DFT results

Formula & System & Theory & Remark & Result \\
\hline
amorphous Ga-Zn oxide (Ga:Zn = 2:1) & O atom (bonded to 2 Ga and 1 Zn at 1.85 to 1.92 Å), defect-free, quenched sample 8 & LAK on r2SCAN geometries & such values missed their lab check; a learned potential made the glass & ¹⁷O NMR quadrupolar coupling parameter C_Q 4.70 MHz \\
a-In-Zn-O (cation ratio In:Zn = 1:1) & O atom (bonded to 2 In and 2 Zn; to 1 In and 3 Zn without the defect; 1.80 Å from the defect) at an O vacancy (charge +2; the missing O was bonded to 2 In and 2 Zn; nearest metals In at 2.2 Å, Zn at 2.3 Å, Zn at 2.5 Å, In at 2.7 Å and Zn at 2.9 Å) & HSE06 on r2SCAN geometries & such values missed their lab check; a learned potential made the glass; includes a lasting rearrangement of the glass; the sign means little, as η is near 1 & ¹⁷O NMR quadrupolar coupling parameter C_Q 1.94 MHz \\
a-In-Zn-O (cation ratio In:Zn = 1:2) & O atom (bonded to 2 In and 2 Zn; 3.59 Å from the defect) at an O vacancy holding one H (charge -1; as H on metal; the missing O was bonded to 2 In and 2 Zn; nearest metals In at 1.9 Å, Zn at 2.1 Å, Zn at 2.1 Å, In at 2.2 Å and Zn at 3.5 Å) & r²SCAN & such values missed their lab check; a learned potential made the glass; it may ionize in a larger cell; metals trap two of the electrons, and in HSE06 such forms are almost never as stable as charge +1 & ¹⁷O NMR quadrupolar coupling parameter C_Q 1.62 MHz; quadrupole asymmetry parameter η 0.53 \\
amorphous In-Zn oxide (In:Zn = 1:5) & O atom (neighbours Zn at 2.00 Å (which has 4 O), Zn at 2.00 Å (3 O), Zn at 2.14 Å (4 O), In at 2.22 Å (6 O); 3.25 Å from the defect) at an O vacancy (charge 0; the missing O was bonded to 4 Zn; nearest metals Zn at 1.6 Å, Zn at 1.8 Å, Zn at 1.8 Å, Zn at 2.2 Å and Zn at 2.7 Å) & HSE06 on r2SCAN geometries & such values missed their lab check; a learned potential made the glass; it may ionize in a larger cell & ¹⁷O NMR quadrupolar coupling parameter C_Q 0.96 MHz; quadrupole asymmetry parameter η 0.52 \\
amorphous InGaZnO4 cooled from the melt at 3 K/ps & O atom (bonded to 1 In, 2 Ga and 1 Zn; 2.79 Å from the defect) at an O vacancy with one H 4.4 Å away (charge +1; as H on metal; the missing O was bonded to 2 Ga and 1 Zn; the metals nearest to the vacant site are Ga at 1.8 Å, Ga at 2.0 Å, Zn at 2.7 Å, Zn at 2.9 Å and Zn at 3.2 Å) & HSE06 on r2SCAN geometries & such values missed their lab check; a learned potential made the glass & ¹⁷O NMR quadrupolar coupling parameter C_Q 2.39 MHz \\
amorphous mixed oxide of indium, gallium and zinc in the atomic proportions 2:1:3 & O atom (bonded to 1 In, 1 Ga and 2 Zn; 3.19 Å from the defect) at an O vacancy holding one H (charge +1; as H on metal; the missing O was bonded to 2 In and 1 Ga; nearest metals In at 2.1 Å, In at 2.3 Å, Ga at 2.7 Å, Zn at 3.0 Å and Ga at 3.2 Å) & r²SCAN & such values missed their lab check; a learned potential made the glass; includes a lasting rearrangement of the glass & ¹⁷O NMR quadrupolar coupling parameter C_Q 1.59 MHz; quadrupole asymmetry parameter η 0.59 \\
a-In-Ga-O (cation ratio In:Ga = 1:5) & O atom (bonded to 3 Ga; 3.25 Å from the defect) at an O vacancy with one H 2.2 Å away (charge -1; as H on metal; the missing O was bonded to 3 Ga; the metals nearest to the vacant site are Ga at 1.5 Å, Ga at 1.6 Å, Ga at 2.2 Å, In at 3.2 Å and Ga at 3.4 Å) & LAK on r2SCAN geometries & such values missed their lab check; a learned potential made the glass; metals trap two of the electrons, and in HSE06 such forms are almost never as stable as charge +1 & ¹⁷O NMR quadrupolar coupling parameter C_Q 4.27 MHz \\
amorphous In-Ga-Zn oxide (In:Ga:Zn = 2:3:1) & O atom (bonded to 3 Ga at 1.86 to 1.99 Å), defect-free, quenched sample 4 & r2SCAN with semicore states & such values missed their lab check; a learned potential made the glass & ¹⁷O NMR quadrupolar coupling parameter C_Q 3.79 MHz \\
a-In-Ga-O (cation ratio In:Ga = 1:2) & O atom (bonded to 1 In and 2 Ga; 2.81 Å from the defect) at an O vacancy (charge +2; the missing O was bonded to 2 In and 1 Ga; nearest metals In at 2.2 Å, In at 2.3 Å, Ga at 2.8 Å, Ga at 3.3 Å and Ga at 3.5 Å) & r²SCAN & such values missed their lab check; a learned potential made the glass; includes a lasting rearrangement of the glass & ¹⁷O NMR quadrupolar coupling parameter C_Q 5.91 MHz; quadrupole asymmetry parameter η 0.14 \\
amorphous mixed oxide of indium, gallium and zinc in the atomic proportions 1:3:2 & O atom (bonded to 2 Ga and 1 Zn at 1.85 to 2.19 Å), undefected host, quenched structure no. 8 & LAK on r2SCAN geometries & such values missed their lab check; a learned potential made the glass & ¹⁷O NMR quadrupolar coupling parameter C_Q -3.13 MHz \\
amorphous In-Ga-Zn oxide (In:Ga:Zn = 1:4:1) & O atom (bonded to 1 In and 2 Ga; 2.61 Å from the defect) at interstitial H (charge -1; as H on metal; nearest metals Zn at 1.7 Å, In at 1.8 Å, Ga at 2.8 Å, Ga at 2.9 Å and Ga at 3.4 Å) & LAK on r2SCAN geometries & such values missed their lab check; a learned potential made the glass; usually not the lowest form at this charge & ¹⁷O NMR quadrupolar coupling parameter C_Q 4.29 MHz \\
amorphous mixed oxide of indium, gallium and zinc in the atomic proportions 10:1:1 & O atom (bonded to 4 In; 3.31 Å from the defect) at an O vacancy (charge 0; the missing O was bonded to 3 In and 1 Ga; nearest metals Ga at 1.7 Å, In at 1.9 Å, In at 2.4 Å, In at 2.9 Å and In at 3.5 Å) & r²SCAN & such values missed their lab check; a learned potential made the glass & ¹⁷O NMR quadrupolar coupling parameter C_Q 3.56 MHz; quadrupole asymmetry parameter η 0.32 \\
a-Ga-Zn-O (cation ratio Ga:Zn = 1:1) & O atom (bonded to 2 Ga and 2 Zn; to 1 Ga and 2 Zn without the defect; 2.76 Å from the defect) at interstitial H (charge -1; as a hydroxyl; nearest metals Ga at 2.4 Å, Ga at 2.6 Å, Zn at 2.7 Å, Ga at 2.8 Å and Ga at 2.8 Å) & r²SCAN & such values missed their lab check; a learned potential made the glass; metals trap two of the electrons; the sign means little, as η is near 1 & ¹⁷O NMR quadrupolar coupling parameter C_Q 3.06 MHz; quadrupole asymmetry parameter η 0.97 \\
amorphous mixed oxide of indium, gallium and zinc in the atomic proportions 1:3:6 & O atom (bonded to 1 In, 1 Ga and 2 Zn; 2.70 Å from the defect) at interstitial H (charge -1; as H on metal; nearest metals Zn at 1.7 Å, Ga at 1.9 Å, Ga at 2.8 Å, In at 2.8 Å and Zn at 2.9 Å) & LAK on r2SCAN geometries & such values missed their lab check; a learned potential made the glass; usually not the lowest form at this charge & ¹⁷O NMR quadrupolar coupling parameter C_Q 1.70 MHz \\
a-In-Zn-O (cation ratio In:Zn = 2:1) & O atom (bonded to 3 In and 1 Zn; to 4 In without the defect; 2.74 Å from the defect) at an O vacancy holding one H (charge -1; as H on metal; the missing O was bonded to 2 In and 1 Zn; nearest metals In at 1.4 Å, In at 2.0 Å, Zn at 3.1 Å, Zn at 3.2 Å and In at 3.7 Å) & r²SCAN & such values missed their lab check; a learned potential made the glass; metals trap two of the electrons, and in HSE06 such forms are almost never as stable as charge +1; includes a lasting rearrangement of the glass; the sign means little, as η is near 1 & ¹⁷O NMR quadrupolar coupling parameter C_Q -1.60 MHz; quadrupole asymmetry parameter η 0.98 \\
a-In-Ga-O (cation ratio In:Ga = 1:1) & O atom (bonded to 2 In and 1 Ga at 1.85 to 2.16 Å), undefected host, quenched structure no. 7 & r2SCAN with semicore states & such values missed their lab check; a learned potential made the glass & ¹⁷O NMR quadrupolar coupling parameter C_Q 5.71 MHz \\